Simulation summary

Calculations on Rb3NaF4 (Pm-3m) with DFT (PBEsol) yield an elastic Debye temperature of 256.3 K.

With PET-MAD-S 1.6 (machine-learned potential), we obtain for Ga5As4Sb (Cm) an elastic Debye temperature of 307.2 K.

With PET-OMAD-S (machine-learned potential), we obtain for Li4I3Cl (Pm-3m) an elastic Debye temperature of 231.2 K.

With DFT-LDA, we obtain for ordered LiTa0.5Nb0.5N2 (C2/m, no. 12) an elastic Debye temperature of 592.1 K.

With bond-order (force field), we obtain for ordered Zn0.25Cd0.75Te (P-43m, no. 215) an elastic Debye temperature of 183.5 K.

With DFT (PBE), we obtain for Nb2W3 (Fmmm, no. 69) an elastic Debye temperature of 344.7 K.

Calculations on RuRh3 (Pm-3m, no. 221) with PET-OMAD-S (machine-learned potential) yield an elastic Debye temperature of 534.1 K. In experiments on Rh0.75Ru0.25 (alloy, Fm-3m), the Debye temperature is 396.9 K (calorimetric, from 1.4 to 4.2 K data, low-temperature specific heat).

Calculations on La3ThZn2 (Fmm2, no. 42) with PET-MAD-S 1.6 (machine-learned potential) (remark: doubtful: it relaxed to a cell whose proportions differ from the given one's by over 8%) yield an elastic Debye temperature of 127.4 K.